First-principles data

crystal, space group, system, theory, result
Fe6 Ga1 Ge1, P6̄m2, -3% biaxial strain in the (0001) plane, GGA-PBEsol, reflectivity R(λ = 589 nm) 62.35 %; RI at 589 nm 3.053; RI at 193 nm 1.892
Al6 As1 N2 P3, P3m1, -, GGA-PBEsol, cell volume per atom 17 Å^3/atom
Ag3 As2 O8 Sc1, C2/m, +0.8% biaxial strain in the (100) plane, DD-PBE0, computed band gap 3.1 eV
Al3 B3 Ga2 P8, P6̄m2, -, rVV10, computed band gap 0.0 eV